Simulation summary

clean GaAs(001)-β2(2×4), neutral B atom on Ga's site, 2.55 nm² cell | HSE06-D3(BJ)//r2SCAN+rVV10 (remark: r2SCAN+rVV10 missed its lab check) | energy of segregation from the sixth to the second atomic layer at a fourfold site, negative when favourable 0.16 eV | sixth-to-second-layer segregation energy for the threefold site, negative if favorable -0.05 eV | E(layer 4) − E(layer 6) -0.09 eV